Compound	Symmetry	System	Method	Remark	Result
ordered In₀.₅Al₀.₅P	P4̄m2, No. 115	cerium at the aluminum position, μi = μi(pure element) for every species	HSE06	a hybrid suits this metal reservoir poorly; not checked against measurements	midgap formation energy -0.76 eV; ground-state defect charge for EF − EV = Eg/2 0.00 e; formation energy in the 0 charge state with the Fermi level at the valence band maximum -0.76 eV
paraguanajuatite (Bi₂Se₃)	-	potassium at the bismuth position, μi = μi(pure element) for every species	HSE06	not checked against measurements	midgap formation energy -0.43 eV; ground-state defect charge for EF − EV = Eg/2 -2 e; formation energy in the 0 charge state with the Fermi level at the valence band maximum -0.04 eV; formation energy in the -2 charge state with the Fermi level at the valence band maximum 0.41 eV
HfZrO4	P-1	Re on Zr's site, an ordered alloy, with the pure elements as reservoirs	HSE06	a hybrid suits this metal reservoir poorly; not checked against measurements	midgap formation energy 7.40 eV; ground-state defect charge for EF − EV = Eg/2 1 e; formation energy in the +3 charge state with the Fermi level at the valence band maximum 1.44 eV; formation energy in the +2 charge state with the Fermi level at the valence band maximum 2.76 eV; formation energy in the +1 charge state with the Fermi level at the valence band maximum 4.68 eV; formation energy in the 0 charge state with the Fermi level at the valence band maximum 7.65 eV
ordered In₀.₂₅Al₀.₇₅P	P4̄3m, No. 215	tin at the aluminum position, ordered structure, atoms exchanged with the bulk elements	r2SCAN with HSE06 band edges	not checked against measurements	midgap formation energy 1.46 eV; ground-state defect charge for EF − EV = Eg/2 1 e
ZrSiO4	I41/amd	Rh on Zr's site, with the pure elements as reservoirs	r2SCAN with HSE06 band edges	not checked against measurements	midgap formation energy 10.98 eV; ground-state defect charge for EF − EV = Eg/2 -1 e
ordered Ga₀.₅Al₀.₅Sb	P4̄m2, No. 115	lead at the aluminum position, ordered structure, atoms exchanged with the bulk elements	rev-vdW-DF2 with HSE06 band edges	not checked against measurements	midgap formation energy 1.35 eV; ground-state defect charge for EF − EV = Eg/2 1 e
ordered Ga₀.₈₇₅Al₀.₁₂₅As	F4̄3m, No. 216	lead at the gallium position, chemically ordered alloy, 4a site, 4 As neighbors, mean bond length 2.46 Å, elemental reservoirs	r2SCAN with HSE06 band edges	not checked against measurements	midgap formation energy 1.66 eV; ground-state defect charge for EF − EV = Eg/2 1 e
Ge4Se3S	P-1	interstitial Na, an ordered alloy, with the pure elements as reservoirs	HSE06	a lower state may be missing; not checked against measurements	midgap formation energy 0.28 eV; ground-state defect charge for EF − EV = Eg/2 1 e; formation energy in the +1 charge state with the Fermi level at the valence band maximum -0.45 eV
ordered Mg₀.₅Zn₀.₅O	Pmc2₁, No. 26	gallium at the zinc position, ordered structure, atoms exchanged with the bulk elements	HSE06	not checked against measurements	midgap formation energy -1.68 eV; ground-state defect charge for EF − EV = Eg/2 1 e; formation energy in the +1 charge state with the Fermi level at the valence band maximum -3.62 eV
ordered Mg₀.₅Zn₀.₅Se	P4̄m2, No. 115	phosphorus interstitial defect, ordered structure, atoms exchanged with the bulk elements	rev-vdW-DF2 with HSE06 band edges	a lower state may be missing; not checked against measurements	midgap formation energy 2.76 eV; ground-state defect charge for EF − EV = Eg/2 1 e
cubic Dy₂O₃	-	cadmium at the dysprosium position, 8a site, 6-fold coordinated by O, average neighbour distance 2.28 Å, with elemental reservoirs	HSE06	the guest's 4f shell is frozen; not checked against measurements	midgap formation energy 6.74 eV; ground-state defect charge for EF − EV = Eg/2 -1 e; formation energy in the -1 charge state with the Fermi level at the valence band maximum 9.47 eV
BiSbTe₃	P2/m, No. 10	phosphorus at the antimony position, ordered structure, atoms exchanged with the bulk elements	HSE06	an unsure finite-size correction; not checked against measurements	midgap formation energy 0.92 eV; ground-state defect charge for EF − EV = Eg/2 0.00 e; formation energy in the 0 charge state with the Fermi level at the valence band maximum 0.92 eV
2H-MoSe₂	-	iridium at the molybdenum position, μi = μi(pure element) for every species	rev-vdW-DF2 with HSE06 band edges	a lower state may be missing; not checked against measurements	midgap formation energy 3.31 eV; ground-state defect charge for EF − EV = Eg/2 0.00 e
Ga3AlP4	P-43m	N on P's site, an ordered alloy, with the pure elements as reservoirs	rev-vdW-DF2 with HSE06 band edges	not checked against measurements	midgap formation energy 0.48 eV; ground-state defect charge for EF − EV = Eg/2 0.00 e
tetragonal TiPbO₃	-	scandium at the titanium position, μi = μi(pure element) for every species	rev-vdW-DF2 with HSE06 band edges	not checked against measurements	midgap formation energy -0.17 eV; ground-state defect charge for EF − EV = Eg/2 -1 e
As₂Se₃	C2/m, No. 12	iridium at the arsenic position, 4i Wyckoff site, 6 Se neighbours, mean distance 2.68 Å, chemical potentials set to the elemental phases	r2SCAN+rVV10 with HSE06 band edges	not checked against measurements	midgap formation energy -0.64 eV; ground-state defect charge for EF − EV = Eg/2 0.00 e
zinc-blende InSb	-	niobium at the indium position, μi = μi(pure element) for every species	r2SCAN+rVV10 with HSE06 band edges	an unsure finite-size correction; not checked against measurements	midgap formation energy 1.90 eV; ground-state defect charge for EF − EV = Eg/2 0.00 e
ordered Ga₀.₂₅Al₀.₇₅P	P4̄3m, No. 215	rhenium at the aluminum position, ordered structure, atoms exchanged with the bulk elements	HSE06	a hybrid suits this metal reservoir poorly; not checked against measurements	midgap formation energy 3.35 eV; ground-state defect charge for EF − EV = Eg/2 0.00 e; formation energy in the +2 charge state with the Fermi level at the valence band maximum 2.28 eV; formation energy in the +1 charge state with the Fermi level at the valence band maximum 2.48 eV; formation energy in the 0 charge state with the Fermi level at the valence band maximum 3.35 eV; formation energy in the -1 charge state with the Fermi level at the valence band maximum 5.46 eV
antiferroelectric ZrPbO₃	-	hydrogen interstitial defect, μi = μi(pure element) for every species	r2SCAN with HSE06 band edges	a lower state may be missing; not checked against measurements	midgap formation energy 0.01 eV; ground-state defect charge for EF − EV = Eg/2 1 e
zinc-blende ZnS	F-43m	interstitial Ru, with the pure elements as reservoirs	r2SCAN with HSE06 band edges	a lower state may be missing; not checked against measurements	midgap formation energy 3.77 eV; ground-state defect charge for EF − EV = Eg/2 1 e
MgAl2O4 spinel	Fd-3m	Er on Mg's site, with the pure elements as reservoirs	r2SCAN with HSE06 band edges	the guest's 4f shell is frozen; not checked against measurements	midgap formation energy -0.52 eV; ground-state defect charge for EF − EV = Eg/2 1 e
1T-HfS₂	P3̄m1, No. 164	barium at the hafnium position, μi = μi(pure element) for every species	HSE06	a hybrid suits this metal reservoir poorly; not checked against measurements	midgap formation energy 3.38 eV; ground-state defect charge for EF − EV = Eg/2 0.00 e; formation energy in the +2 charge state with the Fermi level at the valence band maximum 1.97 eV; formation energy in the 0 charge state with the Fermi level at the valence band maximum 3.38 eV
ordered AlSb₀.₇₅As₀.₂₅	P4̄3m, No. 215	copper at the aluminum position, ordered structure, atoms exchanged with the bulk elements	HSE06	not checked against measurements	midgap formation energy 1.65 eV; ground-state defect charge for EF − EV = Eg/2 -1 e; formation energy in the 0 charge state with the Fermi level at the valence band maximum 2.04 eV; formation energy in the -1 charge state with the Fermi level at the valence band maximum 2.36 eV; formation energy in the -2 charge state with the Fermi level at the valence band maximum 3.20 eV
Al₇BN₈	Cm, No. 8	nickel interstitial defect, ordered structure, atoms exchanged with the bulk elements	HSE06	a lower state may be missing; a hybrid suits this metal reservoir poorly; not checked against measurements	midgap formation energy 1.93 eV; ground-state defect charge for EF − EV = Eg/2 0.00 e; formation energy in the +2 charge state with the Fermi level at the valence band maximum -0.80 eV; formation energy in the +1 charge state with the Fermi level at the valence band maximum -0.39 eV; formation energy in the 0 charge state with the Fermi level at the valence band maximum 1.93 eV; formation energy in the -2 charge state with the Fermi level at the valence band maximum 11.47 eV